DFT results

According to HSE, Li3YAs2 (P-3m1) (remark: without LO-TO splitting) has a top zone-centre optical mode of 448 1/cm.